Calculated properties

vdW-DF-C09 predicts that CoNi$_2$Fe$_3$ (P3m1, trigonal) (remark: doubtful: it includes the strain energy of another functional's geometry) has an energy of formation of 0.01 eV/atom.
DFT (PBE) predicts that Ba2ZrPbO6 (P4/mmm) (remark: doubtful: it includes the strain energy of another functional's geometry) has an energy of formation of -2.53 eV/atom.
DFT (LDA) predicts that FeCuO4 (Amm2) has an energy of formation of -0.90 eV/atom.
DFT (PBEsol) gives a two-dimensional crystal of Ge$_3$BiSb$_5$Te$_{12}$ an energy of formation of -0.10 eV/atom.
DFT (r2SCAN) predicts that PtCu$_2$O$_4$ (I4$_1$/a, tetragonal) has an energy of formation of -0.55 eV/atom.
RPBE predicts that Fe2PtCo (Pmmm) (remark: doubtful: it relaxed to a cell whose proportions differ from the given one's by over 8%) has an energy of formation of -0.13 eV/atom.
DFT (r2SCAN) gives ZrWN2 (P4/mmm) (remark: doubtful: it includes the strain energy of another functional's geometry) an energy of formation of -0.87 eV/atom.
vdW-DF-cx predicts that zirconium(IV) silicate (P2, monoclinic) (remark: doubtful: it includes the strain energy of another functional's geometry) has an energy of formation of -2.95 eV/atom. In the lab, ZrSiO4 (phase not stated) shows a formation enthalpy of -2023.8 kJ/mol (298 K).
PW91 predicts that Cs$_2$PbSnICl$_5$ (Pmmm, orthorhombic) (remark: doubtful: it includes the strain energy of another functional's geometry) has an energy of formation of -1.45 eV/atom.
PET-OMAD-S (machine-learned potential) gives ScIn$_3$Al$_2$N$_6$ (P3m1, trigonal) an energy of formation of -0.70 eV/atom.
DFT (PBEsol) predicts that HfZr3Se8 (P-4m2) has an energy of formation of -1.08 eV/atom.
rev-vdW-DF2 predicts that a sheet of BaSnSe2Te has an energy of formation of -0.55 eV/atom.
DFT (PBEsol) predicts that BaPbTi$_2$O$_6$ (P4/mmm, tetragonal) has an energy of formation of -2.83 eV/atom.
MACE-MPA-0 (machine-learned potential) gives PdPtSi2 (P21/m) an energy of formation of -0.63 eV/atom.
revPBE predicts that Cu$_4$InGa$_3$O$_8$ (C2/m, monoclinic) (remark: doubtful: it includes the strain energy of another functional's geometry) has an energy of formation of -1.06 eV/atom.
DFT (PBE) gives GeSi$_6$C$_7$ (R3m, rhombohedral) (remark: doubtful: it includes the strain energy of another functional's geometry) an energy of formation of -0.14 eV/atom.